Calculations on alpha-tantalum hemicarbide (P-3m1) with PBEsol yield a lattice parameter a of 3.097 Å, a lattice parameter c of 4.924 Å, a mass density of 15.18 g/cm3, a mean NN distance of 2.179 Å, a smallest first-neighbour distance of carbon of 2.179 Å and a d<sub>max</sub> from C to its first coordination shell of 2.179 Å. When it is measured, a = 3.104, c = 4.939 Å (anti-CdI2 type, neutron powder diffraction) and the density is 15.1 g/cm³ (298 K). Calculations on Mg<sub>2</sub>Cu<sub>2</sub>SiGeO<sub>8</sub> (Imm2) (+1.2% biaxial strain in the (100) plane) with PBEsol yield a lattice parameter a of 5.681 Å, a lattice parameter b of 6.004 Å, a lattice parameter c of 8.154 Å, a mass density of 4.829 g/cm3, a mean NN distance of 1.815 Å and a smallest first-neighbour distance of silicon of 1.673 Å. With PBE+U, we obtain for Li<sub>2</sub>MnVO<sub>5</sub> (P4/nmm) a lattice parameter a of 6.558 Å and a lattice parameter c of 4.837 Å. Calculations on ordered CdSe<sub>0.2</sub>Te<sub>0.8</sub> (I4/mmm) (-2% uniaxial strain along [110]) with PBEsol yield a lattice parameter a of 4.157 Å, a lattice parameter c of 29.99 Å, a mass density of 7.381 g/cm3, a mean NN distance of 2.877 Å, a smallest first-neighbour distance of cadmium of 2.806 Å and a d<sub>max</sub> from Cd to its first coordination shell of 3.124 Å.